First-principles data

- Al$_{3}$GaN$_{2}$As$_{2}$ in P3m1: DFT-LDA density of states within about 0.4 eV of the Fermi level 0.115 states/eV per atom
- KMnO4, (001)-cut slab, thickness t ≈ 11 Å: HSE06 hybrid DFT electron affinity 5.42 eV